Computed values

[ωB97M-V//r²SCAN+rVV10] β-phase Si3N4 (0001) facet with areal densities [Cl] = 6.0 nm⁻² and [NH] = 6.0 nm⁻², reaction aniline → NHPh* + H* (by N-H scission, opening one of the surface's Si-N bonds), simulation cell cross-section 1.50 nm² (remark: not checked against measurements): reaction energy (from the separated reactants to the adsorbed products) = 0.88 eV
[CCSD(T)//ωB97X-D3(BJ)] gas-phase DEA reaction CClBrI2 + e⁻ → CBrI2 + Cl⁻ (remark: not checked against measurements): thermochemical threshold energy at 0 K = -0.72 eV
[rev-vdW-DF2] CH3NCHC(CH2)O adsorbate on a Ni/Si-terminated NiSi(010) slab (bulk axes b < a < c): net Bader charge on the adsorbate = -2.08 e, work function change on adsorption (one adsorbate per 1.16 nm²) = -0.56 eV, highest harmonic wavenumber of the adsorbate = 3141 cm-1
[harmonic transition-state theory on RPBE//rev-vdW-DF2] CH2CHCH* → C2H2* + CH2* over Ni-terminated δ-Ni2Si (100) (b < a < c) (remark: the surface itself rearranges): log10 of the forward rate constant in s⁻¹ (200 °C) = -0.6, log10 of the forward rate constant in s⁻¹ (300 °C) = 1.7, log10 of the forward rate constant in s⁻¹ (400 °C) = 3.3, log10 of the backward rate constant in s⁻¹ (300 °C, per site at unit coverages) = 6.7
[r2SCAN meta-GGA] amorphous InGaZnO4 of low density (5.24 g/cm³), O atom (of a hydroxyl; neighbours In at 2.12 Å (which has 6 O), In at 2.22 Å (5 O); H at 0.974 Å; 0.97 Å from the defect) at interstitial H (charge -1; as a hydroxyl; nearest metals In at 2.4 Å, In at 2.5 Å, Zn at 2.6 Å, Zn at 2.8 Å and Ga at 3.1 Å) (remark: not checked against measurements; a learned potential made the glass; metals trap two of the electrons, and in HSE06 such forms are almost never as stable as charge +1; includes a lasting rearrangement of the glass; without the cell's charged background, about 0.2 eV higher per unit of positive charge; with the core hole its sign may differ): initial-state O 1s binding-energy shift (relative to its element's mean in the defect-free film) = 0.02 eV, initial-state O 1s binding-energy shift (relative to the same atom without the defect) = 0.19 eV
[r²SCAN+rVV10] h-BN-like Al0.83Sc0.17N with 8.33% La substitution on the cation sublattice, layers constrained to be planar, zero pressure, one Al36Sc8La4N48 SQS: volume per cation site = 22.42 Å³, c/a ratio = 1.260
[ωB97M-V/SMD//B3LYP-D4 with no outer waters] aqueous [Ta(C2H3O2)(OH)5]⁻, octahedral, singlet, ligand bound by 1 carboxyl O; ligand, in any protonation state: acetate: Wiberg bond order from Ta to the ligand's carboxyl O = 0.40, lowest Wiberg bond order from Ta to hydroxide = 0.75, highest Wiberg bond order from Ta to hydroxide = 0.90
[GGA-PBEsol] HfO2 (polar orthorhombic, No. 29) doped with Y and Nb on 6.25% and 6.25% of the cation sites respectively, one Hf28Y2Nb2O64 quasi-random supercell as a single-domain (001) film, equibiaxial strain of +2%, Voigt axes set with 1 on the long axis and 3 on the polarization vector counted from the fluorite structure (remark: not checked against measurements): piezoelectric constant d33,f of a clamped film (along its normal) = -6.19 pm/V
[LAK with a full core hole on r²SCAN geometries] amorphous indium gallium zinc oxide with an atomic ratio of In:Ga:Zn = 1:1:4, O atom (neighbours Zn at 2.01 Å (which has 4 O), Zn at 2.02 Å (4 O), Zn at 2.05 Å (4 O), Zn at 2.07 Å (4 O); 1.93 Å from the defect) at an O vacancy (charge +2; the missing O was bonded to 4 Zn; nearest metals Zn at 2.0 Å, Zn at 2.1 Å, Zn at 2.2 Å, Zn at 2.8 Å and Zn at 3.3 Å), broadening of 1 eV, energy axis shifted so the ZnO peak matches experiment (remark: such values missed their lab check; a learned potential made the glass): onset of the O K-edge absorption (where the cross-section reaches 0.25 Mb) = 531.41 eV, centroid of the O K-edge absorption (over 528 to 548 eV) = 538.45 eV, peak energy of the O K-edge absorption (1st of 3 peaks) = 534.4 eV, peak energy of the O K-edge absorption (2nd of 3 peaks) = 538.4 eV, peak energy of the O K-edge absorption (3rd of 3 peaks) = 542.3 eV
[ωB97X-D3(BJ)] transition state of the gas-phase reaction Al(CH3CH(CH3)O)(CH3)2 + Si(OCH3)(OSiH3)3 → Al(OSi(OSiH3)3)(CH3CH(CH3)O)(CH3) + C2H6, singlet path; second reactant: a molecular model of a methoxy group; surface modeled: silica: Al-C distance (breaking bond) = 2.08 Å, Al-C Mayer bond order (breaking bond) = 0.80, C-O distance (breaking bond) = 2.17 Å, C-O Mayer bond order (breaking bond) = 0.23, Al-O distance (forming bond) = 1.78 Å, Al-O Mayer bond order (forming bond) = 0.75
[r²SCAN-D4//ωB97X-D3(BJ)] the gas-phase protolysis SiH(CH3)3 + CH3OH → Si(CH3)3(OCH3) + H2: reaction enthalpy at 298 K = -102.0 kJ/mol
[r2SCAN meta-GGA] Al–Si co-doped polar o-phase HfO2 (Pca2_1) with Al on 12.5% and Si on 6.25% of cation sites, compensated by vacancies on 3.12% of O sites, stress-free, one Hf26Al4Si2O62 SQS, monodomain, 1 = long axis, 3 = polarization direction with fluorite as the nonpolar reference (remark: not checked against measurements): piezoelectric constant e33 = -1.53 C/m², piezoelectric constant e31 = -1.45 C/m², piezoelectric constant e32 = -1.40 C/m², piezoelectric constant e15 = -0.40 C/m², piezoelectric constant e24 = 0.83 C/m²
[PBEsol (partly with r²SCAN force constants) + T-matrix and Boltzmann transport] zinc-blende gallium arsenide (F-43m, cubic), carbon-for-gallium substitution (CGa), neutral charge state, 1 unpaired electron, defect concentration 1 × 10²⁰ cm⁻³ (remark: the same calculation in r2SCAN missed its lab check; leaves out scattering by the defect's spin or reorientation; the change in the bonds probably reaches beyond the atoms calculated; from a small supercell, whose images affect the defect strongly): lattice thermal conductivity at 200 K = 37.7 W/(m K), lattice thermal conductivity at 400 K = 19.9 W/(m K), lattice thermal conductivity at 600 K = 13.3 W/(m K)
[scalar-relativistic r²SCAN] free pair of neutral magnesium and zinc atoms, lowest-lying electronic state obtained: highest occupied orbital energy (1.8 Å apart) = -3.84 eV, highest occupied orbital energy (2 Å apart) = -3.91 eV, highest occupied orbital energy (2.2 Å apart) = -4.01 eV, highest occupied orbital energy (2.4 Å apart) = -4.12 eV, highest occupied orbital energy (2.6 Å apart) = -4.23 eV, highest occupied orbital energy (2.8 Å apart) = -4.34 eV
[HSE06 hybrid DFT] lithium ad-atom on a single freestanding sheet of 2H-phase WS2 (remark: a shallow level, mostly set by the cell's size; depends on the cell's size; such values missed their lab check): transition level above valence band (+1/0) = 1.87 eV, transition level below conduction band (+1/0) = 0.49 eV, transition level relative to the vacuum level (+1/0) = -4.24 eV
[harmonic transition-state theory on optB88-vdW//rev-vdW-DF2] Si2(ads) → 2 Si(ads) on mixed-terminated (Al/Rh) RhAl(110) (remark: the same calculation in rev-vdW-DF2 missed its lab check on barriers): log10 of the backward rate constant in s⁻¹ (300 °C, per site at unit coverages) = 11.3
[RPBE//rev-vdW-DF2] CH2CHCC* dissociation to CHCHCC* + H* on the IrAl(110) surface exposing both Al and Ir: activation barrier from the adsorbed reactant = 0.44 eV
[r²SCAN+SOC + Boltzmann transport with a constant mean free path] LaCu2Sn2 (P4/nmm), r2SCAN structure (remark: the same calculation in r2SCAN missed its lab check): apparent carrier density from the size of the mean Hall coefficient at 295 K = 1.49 ×10²² cm⁻³, Hall mobility at 295 K per nm of mean free path = 2.33 cm²/(V s)
[r2SCAN meta-GGA] diamond cubic silicon, substitutional nitrogen atom next to interstitial oxygen (N_Si–O_i), q = -1, point group C1: mean distance from O to 2 Si neighbours (for the defect's O, 64-site cell, one k-point) = 1.629 Å, mean distance from N to 3 Si neighbours (for the defect's N, 64-site cell, one k-point) = 1.810 Å, net spin moment = 0 μB
[B2GP-PLYP-D3(BJ)//ωB97X-D3(BJ)] gaseous SnO(OH), name: hydroxooxotin (remark: not checked against measurements): vertical ionization energy = 10.27 eV, adiabatic ionization energy (the cation is rearranged) = 8.81 eV, vertical electron affinity = 2.68 eV, adiabatic electron affinity = 2.93 eV, anion vertical detachment energy = 3.22 eV
[HSE06 on r²SCAN geometries] amorphous indium gallium zinc oxide with an atomic ratio of In:Ga:Zn = 3:2:1, Ga atom (neighbours O at 1.83 and 1.83 Å; H at 1.76 Å; nearest metal Zn at 2.81 Å; 1.76 Å from the defect) with the most spin in its sphere at an O vacancy holding one H (charge 0; as H on metal; the missing O was bonded to 2 In and 1 Ga; nearest metals Ga at 1.9 Å, In at 2.0 Å, In at 2.3 Å, Ga at 3.3 Å and Zn at 3.4 Å) (remark: a learned potential made the glass; it may ionize in a larger cell; this form is never the stable one in HSE06): net s spin on the atom (in its PAW sphere) = 0.161 electrons, net p spin on the atom (in its PAW sphere) = 0.121 electrons, net d spin on the atom (in its PAW sphere) = 0.006 electrons
[ωB97M-V//ωB97X-D3(BJ)] gaseous Ir(OMe)2⁻, anion of: dimethoxoiridium: ground-state spin multiplicity = 3
[a collision-limit estimate on ωB97M-V//PBE0-D3(BJ) with Lindemann falloff] gas-phase reaction HCN → CN + H (remark: not checked against measurements; unsure, as CCSD(T) disagrees): log10 of an upper bound on the rate constant in s⁻¹ (300 °C, in 100 Pa of N2) = -39.7
[ωB97M-V//ωB97X-D3(BJ)] gaseous WCl2Br3, name: tribromodichlorotungsten (remark: not checked against measurements): vertical electron affinity = 3.38 eV
[rev-vdW-DF2 on r²SCAN+rVV10 geometries] hydrogenated amorphous SiC with 42 atomic percent hydrogen (simulated as Si40C44H60), reaction Si-H + H2O → Si-OH + H2 of one molecule with one Si-H bond, cleavage of one 1.49 Å bond chosen for a low-lying product, between an attacked Si bonded to 1 H and 3 C and a leaving H bonded to 1 Si (remark: barely checked against measurements; the glass is a bond-switching model; probably about 0.2 eV too low, to judge by coupled cluster on molecules): transition-state energy (relative to the free gas and the empty glass) = 1.52 eV, activation barrier (from the molecule's lowest state beside the bond) = 1.87 eV
[ωB97M-V without VV10//ωB97X-D3(BJ)] gaseous AlH(tBu), name: (tert-butyl)hydridoaluminium (remark: not checked against measurements): mean static electronic polarizability = 14.1 Å³
[RPBE//rev-vdW-DF2] Ir(EtCp)(cod) adsorbed on Ir(111) precovered with 5.0 O per nm², 1.61 nm² cell, cod: 1,5-cyclooctadiene (remark: the same calculation in rev-vdW-DF2 missed its lab check on clean surfaces): adsorption energy (negative if bound) = 0.09 eV, change in adsorption energy from the clean surface (positive if weaker) = -0.16 eV
[r²SCAN+rVV10 on rescaled PBEsol geometries] molybdenum (Mo) (Im-3m, cubic), ledge along [01-1] characteristic of vicinal planes tilted towards (111) from the (211) face, unreconstructed, monatomic step, from vicinal (433), terrace width 6.3 Å (remark: this method missed its lab check; depends on the convention for the terraces' area, here their perpendicular projection): step formation energy per period = 316 meV, step formation energy per length = 71.0 meV/Å
[PBEsol ΔSCF on HSE06 geometries] SiO2 on strained Si0.75Ge0.25(001) lattice-matched in plane to Si, Si atom (bonded to 1 F at 1.58 Å and 3 O at 1.58 to 1.62 Å; bonded to the added F; 4.4 Å into the amorphous SiO2 from the interface) at an O vacancy with added F (charge 0; spin moment 1 μB; 3.8 Å into the amorphous SiO2 from the interface) in a stack (remark: atoms' shifts narrowly missed their lab check; one small model of the interface; the alloy is an ordered stand-in; the mean of any spin-split line; the frozen core made Si's shifts 12% too large in test molecules; includes this model's interface dipole): core-level Si 2p binding-energy shift (relative to the mean line inside the Si0.75Ge0.25 without the defect) = 4.05 eV
[ωB97X-D3(BJ)] the reactant complex of the gas-phase reaction Al(CH3CH(CH3)O)(CH3)2 + SiH3NHSiH3 → Al(CH3CH(CH3)O)(N(SiH3)2)(CH3) + CH4, singlet; second reactant: a molecular model of an imide bridge; surface modeled: silicon nitride: entropy at 298 K and 1 bar relative to the separated reactants = -227.2 J/(mol K), O-Si distance (additional bond between the two reactants) = 2.08 Å, O-Si Mayer bond order (additional bond between the two reactants) = 0.41, total Hirshfeld charge on the first reactant's atoms = -0.05 e
[PBE0-D3(BJ)//ωB97X-D3(BJ)] gas-phase dissociative ionization e⁻ + SiBr(NMe2) → SiBr⁺ + NMe2 + 2 e⁻ (remark: not checked against measurements): thermochemical threshold energy at 0 K = 11.24 eV
[RPBE ΔSCF on r²SCAN+rVV10 geometries] clean W(110), C atom (bonded to 3 H and N; one of 2 alike) of intact adsorbed SiMe3(NMe2), 0.88 nm⁻² coverage (remark: its lab check passed, but had no case like this): core-level C 1s binding energy (from the Fermi level, calibrated to one measured line) = 285.69 eV